First-principles data

r²SCAN+U gives NaCoGaF6 [P-31c] a CBM effective mass of 14.00 m₀. DFT (r2SCAN) predicts that CsSbTeO6 [P312] has a CBM effective mass of 0.54 m₀. r²SCAN+rVV10 predicts that LaYH2I4 [P-6m2] has a CBM effective mass of 2.10 m₀. r²SCAN+U gives Gd3UO7 [P-1] a CBM effective mass of 14.00 m₀. DFT (r2SCAN) gives Sm4Si2O7S3 [I41/amd] a CBM effective mass of 1.90 m₀. r²SCAN+rVV10 gives Cs4TeSe [P4/mmm] a CBM effective mass of 0.35 m₀. r²SCAN+rVV10 predicts that ordered In0.5Al0.5Sb [I-42d] has a CBM effective mass of 0.10 m₀. DFT (r2SCAN) gives Sr3Lu2O6 [I4/mmm] a CBM effective mass of 0.43 m₀. DFT (r2SCAN) gives Ba2SmOsO6 [Fm-3m] a CBM effective mass of 0.73 m₀. DFT (r2SCAN) gives BaZnPF [P4/nmm] a CBM effective mass of 0.26 m₀. DFT (r2SCAN) gives AcGeSbO6 [P-31c] a CBM effective mass of 0.41 m₀. r²SCAN+U+rVV10 gives Rb2SnVI6 [Fm-3m] a CBM effective mass of 0.78 m₀.